First-principles data

lanarkite (Pb2SO5) (biaxial ε_∥ = -1%, (001) plane) was studied in PET-OMAD-S (machine-learned potential), where its energy relative to the unstrained cell equals 0.875 meV/atom and its mean in-plane stress, positive in tension equals -0.937 GPa.
TiWO4 in Cmmm (+2.4% biaxial strain in the (001) plane, other dimensions held) was studied in CHGNet 0.3.0 (machine-learned potential) (remark: doubtful: it relaxed to a cell whose proportions differ from the given one's by over 8%), where its energy relative to the unstrained cell equals 9.677 meV/atom and its mean in-plane stress, positive in tension equals 6.197 GPa.
AlCNi3 in Pm-3m (+3% uniaxial strain along [110]) was studied in PET-OMAD-S (machine-learned potential), where its energy relative to the unstrained cell equals 4.673 meV/atom and its uniaxial stress, positive in tension equals 4.733 GPa.
SiO2 in P1 (-1% biaxial strain in the (001) plane) was studied in non-SCC DFTB (tight binding), where its energy relative to the unstrained cell equals 0.607 meV/atom and its mean in-plane stress, positive in tension equals -0.556 GPa.